DFT results

When a 5-atom bismuth cluster supported on clean CoSi2(111) with Si-Co-Si trilayer termination (lowest-energy flat-lying configuration) is calculated with r²SCAN+rVV10, the minimum Bi–Bi distance within the cluster is 3.13 Å, the min. distance to a surface cobalt atom is 2.67 Å, the qB(cluster) is 0.84 e, the net Hirshfeld spin moment of the cluster is 0.0 μB and the cluster adhesion energy referenced to the unrelaxed gas-phase cluster in its supported shape (positive means bound) is 11.29 eV.

When Bi5 cluster on Pt(111) (lowest-energy flat-lying configuration) is calculated with r²SCAN+rVV10, the minimum Bi–Bi distance within the cluster is 3.39 Å, the min. distance to a surface platinum atom is 2.63 Å, the qB(cluster) is 2.86 e, the net Hirshfeld spin moment of the cluster is 0.0 μB and the cluster adhesion energy referenced to the unrelaxed gas-phase cluster in its supported shape (positive means bound) is 16.81 eV.

We ran r²SCAN+rVV10 on an adsorbed bismuth cluster of 3 atoms on clean MgO(100) (most stable 3D or vertical isomer) (remark: the heaped form may be barely stable, or a saddle) and found that its minimum Bi–Bi distance within the cluster is 2.89 Å, its min. distance to a surface oxygen atom is 3.23 Å, its qB(cluster) is -0.03 e, its net Hirshfeld spin moment of the cluster is 0.9 μB and its cluster adhesion energy referenced to the unrelaxed gas-phase cluster in its supported shape (positive means bound) is 0.63 eV.